Computed values

TaSnS3Se [Pm], sheet, 1 layer | r²SCAN+rVV10 (remark: doubtful: it includes the strain energy of another functional's geometry) | formation energy -0.74 eV/atom
beta-quartz germania [P6222] | SevenNet-l3i5+D3(BJ) (machine-learned potential) | formation energy -1.57 eV/atom [experiment: GeO2 (hexagonal, P3121): formation enthalpy -552.3 kJ/mol (298 K)]
AuGa [Pnma] | r²SCAN | formation energy -0.23 eV/atom
ordered Hf0.5Zr0.5Cl4 [P2] | MACE-MPA-0 (machine-learned potential) (remark: doubtful: it includes the strain energy of another functional's geometry) | formation energy -1.94 eV/atom
WAu3 [Fm-3m] | PBEsol | formation energy 0.52 eV/atom
SnGeSi8C10 [C222] | PBE | formation energy -0.06 eV/atom
3R-molybdenum disulphide, sheet, 1 layer | LDA (remark: doubtful: it includes the strain energy of another functional's geometry) | formation energy -1.06 eV/atom
Fe2Co3Ni3 [P-4m2] | PET-OMat-S (machine-learned potential) | formation energy -0.04 eV/atom
Mg4SnSiO8 [F-43m] | PBEsol | formation energy -2.54 eV/atom
WZrTe4 [Pmn21] | LDA (remark: doubtful: it includes the strain energy of another functional's geometry) | formation energy -0.38 eV/atom
FeCoO2 [P4/mmm] | PBEsol (remark: not the ground state) | formation energy -0.75 eV/atom
antimony sulfide [C2/m] | rev-vdW-DF2 | formation energy -0.35 eV/atom [experiment: Sb2S3 (amorphous): formation enthalpy -147 kJ/mol (298 K)]